Simulation summary

A (100) slab of FePdTeO6 [P42nm, tetragonal] (terminated by O over 2 O, from the bulk band edges) was studied in DFT-HSE06, where its conduction band minimum below the vacuum level equals 6.05 eV. A (100) slab of CaZn2(PO4)2 [P-1, triclinic] (terminated by 3 O over ZnO, from the bulk band edges) was studied in DFT-r2SCAN, where its conduction band minimum below the vacuum level equals 3.38 eV. Within DFT-r2SCAN, the (110) surface of BaRhIn3 [Cmmm] (ending in half a plane of In over In and Ba) is found to have an outward displacement of the outermost In atoms relative to the slab centre of -0.43 Å. A (0001) slab of Rh6Sn5B2 [P-62m, hexagonal] (terminated by a half-occupied layer of Sn2B over 3 Rh) was studied in DFT-r2SCAN, where its outward displacement of the outermost Sn atoms relative to the slab centre equals -0.25 Å and its outward displacement of the outermost B atoms relative to the slab centre equals -0.19 Å. Within DFT-r2SCAN, paired O-on-Sc and Sc-on-O antisites in Sc4O [Cmce, orthorhombic] (charge: 0) (remark: ends as another defect, in which an exchanged atom lies far from the site that it was given) is found to have a ΔE for site exchange of a nearby atom pair of 4.80 eV. Within DFT-r2SCAN, a (010) slab of β-CaB4O7 (terminated by 2 O over CaB2) is found to have an outward displacement of the outermost O atoms relative to the slab centre of -0.06 Å. WMo2O6 [P42/mnm, tetragonal] was studied in r2SCAN+U, where its E_above_hull equals 0.0 meV per atom and its crystallographic density Dx equals 7.33 g cm⁻³. A (010) slab of K2CdSb(SH)S3 [P-1, triclinic] (terminated by K over K and S) was studied in r2SCAN+rVV10, where its surface energy equals 0.27 J m⁻².